First-principles data

Compound & Space group & Method & Largest atomic moment [μB] & Magnetisation [T] & Size of the spin polarisation at Fermi level [%] & Lead of parallel spins over the best other order [meV per magnetic atom] \\
\hline
V3Ni10Cu5Pb2 & P-4m2 & r²SCAN & 0.74 & 0.00 & 0.00 & -7 \\